DFT results

| Formula | Functional | Remark | Result |
|---|---|---|---|
| ZnO, doped with 10^20.4 cm⁻³ Li, grown at 1300 °C with anion share 1 and 10^0 bar of hydrogen, annealed at 800 °C | VASP (PBEsol) | hydrogen from H2 or its compound with the anion, whichever gives it the lower chemical potential | Fermi level at 300 K 0.0263 eV; acceptor level 0.234 eV; log10 of the compensating charge per cm³ 15.96; log10 of the solubility per cm³ 21.48; supersaturation -0.656 eV |
| As in Si(001) under +1% strain exposed to Sb at Δμ_Sb = −0.47 eV | r2SCAN | - | surface energy 0.779 J/m²; clearing potential -1.10 eV; distance to a phase boundary 0.62 eV; segregation energy -1.12 eV |